DFT results

crystal & symmetry & theory & result \\
\hline
Ta2Mo & P4/mmm & r²SCAN & Drude plasma frequency 6.72 eV; root-mean-square Fermi velocity 5.92 ×10⁵ m/s; ρ$_0$ × λ 7.03 ×10⁻¹⁶ Ω m²; minimum plasma frequency 4.81 eV; maximum plasma frequency 7.50 eV; ρλ product along the best axis 5.60 ×10⁻¹⁶ Ω m² \\
Ag1 Cu1 Pd2 & R3m, rhombohedral & r²SCAN & Drude plasma frequency 6.26 eV; root-mean-square Fermi velocity 6.69 ×10⁵ m/s; ρ$_0$ × λ 9.25 ×10⁻¹⁶ Ω m²; minimum plasma frequency 5.47 eV; maximum plasma frequency 6.62 eV; ρλ product along the best axis 7.80 ×10⁻¹⁶ Ω m² \\
In5 La2 Pd3 & Cmc2$_1$, orthorhombic & r²SCAN & Drude plasma frequency 2.97 eV; root-mean-square Fermi velocity 3.80 ×10⁵ m/s; ρ$_0$ × λ 22.7 ×10⁻¹⁶ Ω m²; minimum plasma frequency 2.08 eV; maximum plasma frequency 4.00 eV; ρλ product along the best axis 13.2 ×10⁻¹⁶ Ω m² \\
Cu2 Pt2 Ta1 & C2/m, monoclinic & r²SCAN & Drude plasma frequency 4.00 eV; root-mean-square Fermi velocity 6.02 ×10⁵ m/s; ρ$_0$ × λ 19.9 ×10⁻¹⁶ Ω m²; minimum plasma frequency 2.38 eV; maximum plasma frequency 4.67 eV; ρλ product along the best axis 15.1 ×10⁻¹⁶ Ω m² \\
Ba2 Ga7 Ge1 & P$\bar{4}$m2, tetragonal & r²SCAN & Drude plasma frequency 5.02 eV; root-mean-square Fermi velocity 9.35 ×10⁵ m/s; ρ$_0$ × λ 19.4 ×10⁻¹⁶ Ω m²; minimum plasma frequency 2.11 eV; maximum plasma frequency 5.96 eV; ρλ product along the best axis 14.0 ×10⁻¹⁶ Ω m² \\
Ni1 Rh1 Sc2 & P4/mmm, tetragonal & r²SCAN & Drude plasma frequency 5.68 eV; root-mean-square Fermi velocity 6.10 ×10⁵ m/s; ρ$_0$ × λ 9.55 ×10⁻¹⁶ Ω m²; minimum plasma frequency 4.86 eV; maximum plasma frequency 6.05 eV; ρλ product along the best axis 8.48 ×10⁻¹⁶ Ω m² \\
Al1 Pt2 Sn4 & R$\bar{3}$m, rhombohedral & r²SCAN & Drude plasma frequency 4.32 eV; root-mean-square Fermi velocity 8.30 ×10⁵ m/s; ρ$_0$ × λ 23.3 ×10⁻¹⁶ Ω m²; minimum plasma frequency 3.66 eV; maximum plasma frequency 4.62 eV; ρλ product along the best axis 20.6 ×10⁻¹⁶ Ω m² \\
antiperovskite Mn$_3$PdN & Pm$\bar{3}$m, cubic & r²SCAN & Drude plasma frequency 3.06 eV; root-mean-square Fermi velocity 3.38 ×10⁵ m/s; ρ$_0$ × λ 18.9 ×10⁻¹⁶ Ω m² \\
Cu4 Sc2 Si4 Y1 & Immm, orthorhombic & r²SCAN & Drude plasma frequency 3.13 eV; root-mean-square Fermi velocity 5.28 ×10⁵ m/s; ρ$_0$ × λ 28.7 ×10⁻¹⁶ Ω m²; minimum plasma frequency 2.43 eV; maximum plasma frequency 3.69 eV; ρλ product along the best axis 22.6 ×10⁻¹⁶ Ω m² \\
Ba2 In1 Rh1 Sr6 & Fm$\bar{3}$m, cubic & r²SCAN & Drude plasma frequency 2.11 eV; root-mean-square Fermi velocity 3.35 ×10⁵ m/s; ρ$_0$ × λ 40.3 ×10⁻¹⁶ Ω m²; degree of transport spin polarisation 37 % \\
C2 Ga2 Ti3 V1 & P3m1, trigonal & r²SCAN & Drude plasma frequency 3.06 eV; root-mean-square Fermi velocity 3.28 ×10⁵ m/s; ρ$_0$ × λ 20.9 ×10⁻¹⁶ Ω m²; minimum plasma frequency 2.39 eV; maximum plasma frequency 3.34 eV; ρλ product along the best axis 17.4 ×10⁻¹⁶ Ω m² \\
Mn1 Rh2 Si1 & P4/mmm, tetragonal & r²SCAN & Drude plasma frequency 3.31 eV; root-mean-square Fermi velocity 4.11 ×10⁵ m/s; ρ$_0$ × λ 20.8 ×10⁻¹⁶ Ω m²; minimum plasma frequency 2.80 eV; maximum plasma frequency 4.14 eV; ρλ product along the best axis 13.2 ×10⁻¹⁶ Ω m² \\
Cu1 S8 V4 & F$\bar{4}$3m, cubic & r²SCAN & Drude plasma frequency 1.43 eV; root-mean-square Fermi velocity 1.31 ×10⁵ m/s; ρ$_0$ × λ 37.7 ×10⁻¹⁶ Ω m²; degree of transport spin polarisation 25 % \\
Fe1 Ge3 La1 & Cmmm, orthorhombic & r²SCAN & Drude plasma frequency 2.19 eV; root-mean-square Fermi velocity 3.21 ×10⁵ m/s; ρ$_0$ × λ 36.6 ×10⁻¹⁶ Ω m²; minimum plasma frequency 1.02 eV; maximum plasma frequency 2.87 eV; ρλ product along the best axis 22.4 ×10⁻¹⁶ Ω m² \\
Lu1 Zn3 & Pnma, orthorhombic & r²SCAN & Drude plasma frequency 4.16 eV; root-mean-square Fermi velocity 5.48 ×10⁵ m/s; ρ$_0$ × λ 16.5 ×10⁻¹⁶ Ω m²; minimum plasma frequency 3.41 eV; maximum plasma frequency 4.80 eV; ρλ product along the best axis 12.8 ×10⁻¹⁶ Ω m² \\
Ge1 Nb1 Rh1 & P$\bar{6}$m2, hexagonal & r²SCAN & Drude plasma frequency 3.00 eV; root-mean-square Fermi velocity 4.50 ×10⁵ m/s; ρ$_0$ × λ 27.0 ×10⁻¹⁶ Ω m²; minimum plasma frequency 1.99 eV; maximum plasma frequency 3.39 eV; ρλ product along the best axis 22.6 ×10⁻¹⁶ Ω m² \\
Al2 Sm1 Zn2 & I4/mmm, tetragonal & r²SCAN & Drude plasma frequency 4.85 eV; root-mean-square Fermi velocity 7.90 ×10⁵ m/s; ρ$_0$ × λ 17.9 ×10⁻¹⁶ Ω m²; minimum plasma frequency 3.69 eV; maximum plasma frequency 5.34 eV; ρλ product along the best axis 15.9 ×10⁻¹⁶ Ω m² \\
Ca2 Ir2 Sn3 Zn1 & Cm, monoclinic & r²SCAN & Drude plasma frequency 4.08 eV; root-mean-square Fermi velocity 5.80 ×10⁵ m/s; ρ$_0$ × λ 17.8 ×10⁻¹⁶ Ω m²; minimum plasma frequency 3.13 eV; maximum plasma frequency 4.91 eV; ρλ product along the best axis 12.5 ×10⁻¹⁶ Ω m² \\
Ca1 Ga4 Zn2 & C2/m, monoclinic & r²SCAN & Drude plasma frequency 5.07 eV; root-mean-square Fermi velocity 9.91 ×10⁵ m/s; ρ$_0$ × λ 20.1 ×10⁻¹⁶ Ω m²; minimum plasma frequency 3.32 eV; maximum plasma frequency 6.65 eV; ρλ product along the best axis 12.1 ×10⁻¹⁶ Ω m² \\
Ca1 Co1 Li3 N3 & R$\bar{3}$, rhombohedral & r²SCAN & Drude plasma frequency 1.55 eV; root-mean-square Fermi velocity 1.69 ×10⁵ m/s; ρ$_0$ × λ 38.0 ×10⁻¹⁶ Ω m²; minimum plasma frequency 0.52 eV; maximum plasma frequency 1.86 eV; ρλ product along the best axis 26.9 ×10⁻¹⁶ Ω m² \\
Ga1 Ir2 Nb1 & I4/mmm, tetragonal & r²SCAN & Drude plasma frequency 3.40 eV; root-mean-square Fermi velocity 5.32 ×10⁵ m/s; ρ$_0$ × λ 26.6 ×10⁻¹⁶ Ω m²; minimum plasma frequency 2.40 eV; maximum plasma frequency 4.81 eV; ρλ product along the best axis 14.8 ×10⁻¹⁶ Ω m² \\
LaMgFeAl2 & P4/mmm & r²SCAN & Drude plasma frequency 2.44 eV; root-mean-square Fermi velocity 3.97 ×10⁵ m/s; ρ$_0$ × λ 34.1 ×10⁻¹⁶ Ω m²; minimum plasma frequency 2.40 eV; maximum plasma frequency 2.53 eV; ρλ product along the best axis 34.1 ×10⁻¹⁶ Ω m² \\
Ga8 Pd3 Sr3 & C2/m, monoclinic & r²SCAN & Drude plasma frequency 3.24 eV; root-mean-square Fermi velocity 4.96 ×10⁵ m/s; ρ$_0$ × λ 25.4 ×10⁻¹⁶ Ω m²; minimum plasma frequency 2.23 eV; maximum plasma frequency 4.24 eV; ρλ product along the best axis 14.9 ×10⁻¹⁶ Ω m² \\
Au1 Pt5 Sc2 & Pbam, orthorhombic & r²SCAN & Drude plasma frequency 3.32 eV; root-mean-square Fermi velocity 4.03 ×10⁵ m/s; ρ$_0$ × λ 21.6 ×10⁻¹⁶ Ω m²; minimum plasma frequency 2.95 eV; maximum plasma frequency 3.76 eV; ρλ product along the best axis 15.4 ×10⁻¹⁶ Ω m² \\